Computed values

| Crystal | Case | Method | Remark | Uncorrected oxygen incorporation energy at the stoichiometric interface with respect to O₂ at 0 K [eV per O added] |
|---|---|---|---|---|
| shorted metal-ferroelectric-metal structure of Pca2_1 Hf₀.₅Zr₀.₅O₂(001) with O-terminated RuO₂(100) as top and bottom electrodes | 8 cation planes thick, ordered alloy, rutile RuO2 strained to fit the film, abrupt single-domain model, polarization counted from cubic fluorite, with 1 O added for each outermost cation at its top interface, polarized away from the top interface | r2SCAN+rVV10 | not checked against measurements; an energy is sensitive to spin; the reference film became distorted at an interface; includes any change in the interface's reconstruction | 0.57 |